## the gas-phase silylation Ru(acac)2(CO)2 + SiH4 → Ru(SiH3)(acac)(CO)2 + Hacac, Hacac: acetylacetone (enol), acac: acetylacetonate
r²SCAN-D4//ωB97X-D3(BJ) results
remark: not checked against measurements
reaction enthalpy at 298 K: 14.9 kJ/mol

## the reaction Al(C2H5)2(acac)* → Al(C2H5)2* + acac* on Al/Co-terminated CoAl(110), acac: acetylacetonate
RPBE//rev-vdW-DF2 results
remark: the program warned about an electronic state; DFT didn't follow the whole path
energy of the transition state relative to the gas-phase reactant: 1.58 eV

## WSi₂ (tungsten silicide) (space group I4/mmm, tetragonal), C11b lattice, shear plane (110), shear direction [1-11], 4 GPa isotropic pressure maintained, all other σij relaxed, σ and ε taken from the pressurized state
r²SCAN results
true shear stress (at 1.4% shear strain): 2.99 GPa
true shear stress (at 3.5% shear strain): 7.40 GPa
true shear stress (at 7% shear strain): 14.4 GPa
true shear stress (at 10.5% shear strain): 20.5 GPa
true shear stress (at 14% shear strain): 25.4 GPa
true shear stress (at 17.5% shear strain): 29.1 GPa

## clean W(110) surface, reaction Mo(MeCp)(CO)2(NO) → O* + C8H7MoNO2* (Mo(MeCp)(CO)2(NO) = dicarbonyl(methylcyclopentadienyl)(nitrosyl)molybdenum) at a full inhibitor layer of bis(dimethylamino)dimethylsilane (bound by SiMe2(NMe2)2 → SiC4H12N* + C2H6N*; 1.3 per nm²), surface cell area 1.48 nm², p = 10 Pa
transition-state theory on optB88-vdW//r²SCAN+rVV10 results
remark: not checked against measurements; a spectator ligand has slipped on or left its metal; an unconfirmed saddle; the inhibitors move aside, over an unknown barrier; with estimated vibrations
log10 of the reverse rate constant in s⁻¹ (250 °C): -15.2

## gas-phase dissociation Co(allyl)(CO)2⁺ → Co(allyl)(CO) + CO⁺
ωB97M-V//ωB97X-D3(BJ) results
remark: not checked against measurements; the double hybrid and the other functionals disagree
dissociation energy at 0 K: 8.97 eV

## H_i point defect near the interface of a-Al₂O₃ on a-In₃GaZn₂O₈, host a-Al₂O₃, depth from interface 1: 5.8 Å, bonded neighbors: 1 O at q = +1, 2 Al at q = -1
TASK results
remark: one site in one model; its depth differs with its charge; the same calculation in HSE06 missed its lab check
effective correlation energy U (charge 0): -3.30 eV

## amorphous In-Ga-Zn-O (In:Ga:Zn = 1:3:6), O atom (bonded to 1 Ga and 3 Zn; 2.83 Å from the defect) at interstitial H (charge -1; as H on metal; nearest metals Zn at 1.6 Å, Zn at 1.6 Å, In at 2.7 Å, Zn at 3.1 Å and Zn at 3.2 Å)
HSE06 on r²SCAN geometries results
remark: such values missed their lab check; a learned potential made the glass; usually not the lowest form at this charge; includes a lasting rearrangement of the glass
quadrupole coupling C_Q of ¹⁷O: -0.79 MHz

## amorphous InGaZnO₄ cooled from the melt at 3 K/ps, Zn atom (bonded to 5 O; to 4 O without the defect; 2.61 Å from the defect) at interstitial H (charge -1; as a hydroxyl; nearest metals Ga at 2.4 Å, Zn at 2.5 Å, Zn at 2.6 Å, In at 2.7 Å and In at 2.8 Å)
LAK on r²SCAN geometries results
remark: such values missed their lab check; a learned potential made the glass; metals trap two of the electrons, and in HSE06 such forms are almost never as stable as charge +1; includes a lasting rearrangement of the glass
quadrupole coupling C_Q of ⁶⁷Zn: 23.9 MHz

## c-elemental silicon, pair made of a substitutional Zn dopant and a substitutional C dopant (ZnSi–CSi), charge -1, spin 1/2, about Cs symmetry, nucleus: Si with 4 Si at 2.36 to 2.38 Å, 3.9 Å from the atom with the most spin, mean of 2 alike
HSE06 results
net spin on the atom (in its Voronoi cell): 0.033 electrons
net s spin on the atom (in its PAW sphere): 0.002 electrons
net p spin on the atom (in its PAW sphere): 0.013 electrons
net d spin on the atom (in its PAW sphere): 0.001 electrons

## the aqueous conversion of [Hf(HO2)(O2)(OH)3(H2O)]²⁻ (distorted pentagonal bipyramidal, singlet, ligand bound by 3 O, protonated at O) to [Hf(HO2)(O2)(OH)3]²⁻ (trigonal prismatic, singlet, ligand bound by 3 O, protonated at O), balanced by liquid water; ligand, in any protonation state: peroxide
r²SCAN-D4/SMD//B3LYP-D4 with no outer waters results
remark: not checked against measurements
standard Gibbs energy change at 25 °C: -2.0 kJ/mol

## amorphous In-Ga-Zn-O (In:Ga:Zn = 3:1:2), O atom (bonded to 1 In, 2 Ga and 1 Zn at 1.86 to 2.19 Å), quenched sample no. 1, free of defects
r²SCAN results
remark: such values missed their lab check; a learned potential made the glass; the sign means little, as η is near 1
quadrupole coupling C_Q of ¹⁷O: 3.19 MHz
field-gradient asymmetry η: 0.99

## loss of NH₂ from SiH₂(NH₂) to give SiH₂ in the gas phase
B2GP-PLYP-D3(BJ)//ωB97X-D3(BJ) results
remark: not checked against measurements
bond dissociation energy at 0 K: 3.49 eV

## clean silicon (001) 2×1 surface with one germanium atom in the nearest like top-layer site not bonded to the site, reaction SiH2Cl2(g) → SiHCl2* + H* (dissociative adsorption) at the two atoms of one dimer (bare Si and bare Si), A = 2.36 nm² per surface cell
HSE06-D3(BJ)//r²SCAN+rVV10 results
remark: r2SCAN+rVV10 missed its lab check on barriers
activation barrier (from the adsorbed state): 0.26 eV
transition-state energy (relative to the separated reactants): -0.38 eV
reverse barrier: 2.11 eV
overall barrier (largest rise from any state to a later one): 0.26 eV

## β-Si3N4(0001) with 6.0 NH2 and 6.0 NH per nm², N atom (in H4HfN2; bonded to 2 H and Hf; one of 2 alike) of the adsorbed product of the step N-H* + N-Hf(NH2)3* → (N)2Hf(NH2)2* + NH3 (earlier: HfCl4 binds at N-H and loses Cl as HCl, then NH3 replaces the grafted group's Cl with NH2, releasing HCl (three times)), coverage 0.67 per nm²
r²SCAN ΔSCF on r²SCAN+rVV10 geometries results
remark: its lab check passed, but had no case like this; the product may have lower forms
core-level N 1s binding energy (from the vacuum level of the adsorbate-free surface, calibrated to one measured line): 401.39 eV
core-level N 1s binding-energy shift (relative to the substrate's own line): 0.97 eV
initial-state part of the N 1s shift (relative to the substrate's own line): 0.19 eV
final-state (screening) part of the N 1s shift (relative to the substrate's own line): 0.78 eV

## freestanding ZrO₂ membrane with (100) faces and 6 cation layers, derived from the polar oIII polymorph (Pca2_1), polar axis [001], bare (1×2) slab, 2 Y on Zr sites and 1 oxygen vacancy per 51 Å², dopants in the 2nd cation layer
LDA on r²SCAN+rVV10 geometries results
remark: not checked against measurements; the doped film is only metastable
solution energy (taking up bixbyite Y2O3 and giving off monoclinic ZrO2): 0.309 eV per Y
change on doping in the vacuum-level step (face near the dopants minus far face): -0.36 eV

## bixbyite In2O3 (space group Ia-3), Cr on In's site, C2-symmetric In site, charge +1, 2 unpaired electrons, no free-carrier scattering
HSE06 (partly with r²SCAN force constants) + T-matrix and Boltzmann transport results
remark: the same calculation in r2SCAN missed its lab check on dopants that give free carriers; the defect's scattering is probably a little low; leaves out scattering by the defect's spin or reorientation
threshold defect concentration (lowering the lattice thermal conductivity at 300 K by 10%): 1.8e+20 cm⁻³

## single F atom inserted into amorphous WSi₂, in one cell, at the highest saddle of the easiest endless path, with nearby atoms Si 1.70, W 2.15, Si 2.49 Å away, without zero-point energy
r²SCAN results
remark: not checked against measurements; an unconverged hop may be higher; for H in metallic glasses such barriers are mostly above the measured ones; a learned potential made the glass
activation energy of permeation (per atom, from F2 gas): -0.31 eV

## gaseous AlH(tBu), name: (tert-butyl)hydridoaluminium
ωB97X-D3(BJ) results
Al-H distance (center to ligand): 1.616 Å
Al-C distance (center to ligand): 1.995 Å
C-Al-H angle: 115 degrees

## the gas-phase reaction Ga(NEt2)3 + H2S → Ga(NEt2)2(SH) + HNEt2
ωB97M-V//PBE0-D3(BJ) results
remark: not checked against measurements
reaction enthalpy at 298 K: -59.2 kJ/mol
Gibbs energy of reaction at 298 K and 1 bar: -71 kJ/mol
Gibbs energy of reaction at 500 K and 1 bar: -80 kJ/mol
Gibbs energy of reaction at 700 K and 1 bar: -89 kJ/mol

## AlIr (space group Pm-3m, cubic), freestanding 1.82-nm-thick (111)-oriented thin film, 21 atomic layers, symmetric Al termination
r²SCAN results
relaxed interlayer spacing (layers 1 and 2 from the top): 0.872 Å
relaxed interlayer spacing (layers 2 and 3 from the top): 0.587 Å
relaxed interlayer spacing (layers 3 and 4 from the top): 1.150 Å

## Ru(tmm)(CO)3 adsorbed on Ru(0001) precovered with 1.9 tmm per nm², 1.59 nm² cell, tmm: trimethylenemethane
optB88-vdW//rev-vdW-DF2 results
remark: the same calculation in rev-vdW-DF2 missed its lab check on clean surfaces
adsorption energy (negative if bound): -3.03 eV

## wurtzite GaN with Mg on 25% of the cation sites and W on 8.33% of the cation sites, stress-free, one quasi-random Ga32Mg12W4N48 cell, single domain
r²SCAN+rVV10 results
clamped-ion piezoelectric constant e33: -0.77 C/m²
internal-strain part of the piezoelectric constant e33: 1.80 C/m²
clamped-ion elastic constant C33: 400 GPa

## O vacancy near the interface of amorphous HfO₂ on monolayer WSe₂, 2.5 Å into the amorphous HfO2 from interface 1, total charge +1, reaction: H in the O vacancy → the vacancy + H on a nearby anion
HSE06+D3(BJ) results
remark: one path at one site in one model; not checked against measurements
forward barrier: 2.23 eV
reverse barrier: 0.22 eV
reaction energy (final less initial state): 2.01 eV

## clean Mo(110) surface, reaction MoCl5 → MoCl5* (between the inhibitors) at a full inhibitor layer of butanal (bound by butanal → C4H7O* + ½ H2; 5.9 per nm²), less one molecule per cell,, A = 1.54 nm² per cell
optB88-vdW//r²SCAN+rVV10 results
remark: not checked against measurements; other bonds change too; the inhibitors move aside, over an unknown barrier
reaction energy (from the separated reactants to the adsorbed products): -1.59 eV

## an SnS-type monolayer of SnS, at +2% strain along the armchair axis with the other axis held, uniform polarization reversal at fixed lattice
LDA results
remark: not checked against measurements
switching barrier: 7.59 meV per 4-atom cell

## bare Ru(0001) versus methylated amorphous SiO2 (a model of SiOCH), with 2.8 Si-CH3 and 1.4 OH per nm², initial uptake of (ethylcyclopentadienyl)(pyrrolyl)ruthenium with no inhibitor, precursor at 10 Pa
transition-state theory on optB88-vdW//r²SCAN+rVV10 (no better than guessing on published processes) results
remark: r2SCAN+rVV10 missed its lab check on sticking probabilities; first steps on ideal surfaces, not a film's selectivity; one patch of a glass that a learned potential made; the slab may have a lower form; this approach missed its lab check on selectivity; uptake on Ru(0001) may be too high
log10 of the uptake rate on Ru(0001) over that on SiOCH (150 °C): 10.0
log10 of the uptake rate on Ru(0001) over that on SiOCH (250 °C): 8.2
log10 of the uptake rate on Ru(0001) over that on SiOCH (350 °C): 7.0

## wurtzite ZnO (space group P63mc), Cu on Zn's site next to a vacancy of O, charge +1, atom: Zn with 3 O at 1.89 to 1.90 Å, 2.4 Å from the defect
HSE06 ΔSCF on r²SCAN geometries results
remark: such values missed their lab check, which had only other elements
core-level Zn 2p binding-energy shift (relative to the perfect crystal): 1.40 eV

## AlHBr2 adsorbed on Al/Sc-terminated Al3Sc(111)
rev-vdW-DF2 results
remark: this method missed its lab check; some starts fell apart, so it may be short-lived
adsorption energy (negative if bound): -1.92 eV
formation energy (against Al(s), HBr(g) and H2(g)): -3.56 eV

## α-quartz silicon(IV) oxide (space group P3₂21, trigonal), substitutional P on the O site (PO), N↑ − N↓ equivalent to 1 μB at q = +2 and 2 μB at q = +1, higher-lying local minimum at q = +2
r²SCAN results
remark: it has rearranged away from the named sites; the spin is unsure; this method missed its lab check
transition level above valence band (+2/+1): 0.64 eV
transition level below conduction band (+2/+1): 5.97 eV

## rutile tin(IV) oxide, substitutional Au on the Sn site (AuSn), net charge +1 per defect, number density 1 x 10^20/cm^3, scattering by free charge carriers excluded
r²SCAN + T-matrix and Boltzmann transport results
remark: this method missed its lab check on dopants that give free carriers; the defect's scattering is probably a little low
mean phonon-defect scattering rate (1.5 THz): 0.80 ns⁻¹
mean phonon-defect scattering rate (2 THz): 2.6 ns⁻¹
mean phonon-defect scattering rate (3 THz): 15 ns⁻¹
mean phonon-defect scattering rate (4 THz): 45 ns⁻¹
mean phonon-defect scattering rate (6 THz): 54 ns⁻¹
mean phonon-defect scattering rate (8 THz): 60 ns⁻¹

## fluorine incorporated in place of oxygen in an amorphous In-Ga-O network (In-to-Ga ratio of 2 to 1), O site, d(Ga–O) = 1.86, 1.94 Å and d(In–O) = 2.26 Å in the defect-free cell
HSE06 results
remark: a learned potential made the glass; not checked against measurements; one site in one model
reaction energy of filling the O vacancy (negative if favourable) (from ½F2, charge 0 when empty and +1 when filled, Fermi level at the conduction band minimum): -5.19 eV
reaction energy of filling the O vacancy (negative if favourable) (from ½F2, charge +2 when empty and +1 when filled, Fermi level at the conduction band minimum): -3.57 eV

## freestanding (110)-oriented film of GeO₂ in the α-PbO₂ structure (Pbcn, 5 cation layers thick), orientation given in the axes of a 4.3 × 5.3 × 4.8 Å cell, both faces clean
r²SCAN on r²SCAN+rVV10 geometries results
remark: not checked against measurements
surface energy (mean of both faces): 1.44 J/m2
energy relative to the bulk rutile (P42/mnm) phase: 403.2 meV per cation
energy of the crystal that it was cut from relative to the bulk rutile (P42/mnm) phase: 108.8 meV per cation
magnitude of the difference between its faces' vacuum levels: 0.01 eV